{"compound": "F3GaV", "space_group": "Pm-3m, cubic", "system": "(001)-plane biaxial strain: +1%", "method": "DFT-r2SCAN", "largest spin moment on one atom [μB]": 2.374, "energy relative to the unstrained cell [meV/atom]": 1.617, "mean in-plane stress, positive in tension [GPa]": 1.816}
{"compound": "CaNi2AlIn", "space_group": "I-4m2", "method": "BEEF-vdW", "volume [Å³ per atom]": 19.0}
{"compound": "Co7Ga3", "space_group": "C2/m, monoclinic", "method": "DFT-r2SCAN", "calculated band gap [eV]": 0.00}
{"compound": "N2PbSiV4", "space_group": "P2/m, monoclinic", "method": "PET-OMAD-S (machine-learned potential)", "formation energy [eV per atom]": -0.68}
{"compound": "C4H9NO2Se", "space_group": "P-1, triclinic", "system": "uniaxial strain ∥ [010]: +1%", "method": "r2SCAN+D3(BJ)", "longest distance from Se to its first shell of neighbours [Å]": 1.468, "mean transverse strain [%]": -0.246}
{"compound": "O3PbRu", "space_group": "P21/m, monoclinic", "system": "pressurized to 8 GPa", "method": "vdW-DF2", "calculated band gap [eV]": 0.33}
{"compound": "Cd3SeTe2", "space_group": "P-3m1, trigonal", "method": "DFT-r2SCAN", "volume [Å³ per atom]": 26.4}
{"compound": "Au2InBi", "space_group": "P4/mmm", "method": "DFT-PBEsol", "elastic constant C44 [GPa]": 0.05}